Calculations on a (10-10) slab of hexagonal WRh3 in P63/mmc, #194 (14.1 Å thick layer) with DFT (r2SCAN) yield a work function of 4.85 eV. With DFT (PBEsol), we obtain for the (001) surface of LiAlH4 in I41/a (10.4 Å film) a surface energy of 0.24 J/m2. With DFT (r2SCAN), we obtain for the V_Nb^{0} defect in tetragonal TiNbAl2 in P4/mmm, #123 (supercell of 32 atoms) a mean outward shift of the defect site's first shell of neighbours of -0.026 Å and a largest shift of a host atom of 0.032 Å. With HISS+SOC, we obtain for a (10-11) slab of hexagonal LaC8 in P6/mmm, #191 (9.5 Å thick layer) a calculated band gap of 0.00 eV. With DFT (r2SCAN), we obtain for ScAlGe in P4/nmm a lattice constant a of 3.876 Å, a lattice constant c of 7.161 Å, a density of 4.463 g/cm³, a mean distance to the nearest neighbour of 2.756 Å and a shortest distance between two atoms of 2.741 Å. With DFT-LDA, we obtain for trigonal Cs2SrMnBr6 in P-3m1, #164 a largest spin moment on one atom of 4.260 μB. Calculations on cubic Co2AlSi in Fm-3m, #225 with DFT (r2SCAN) yield a volume of 10.8 Å³/atom. Calculations on rhombohedral YScAl2N4 in R3m, #160 with HISS yield a mean electron effective mass of 0.37 m_e.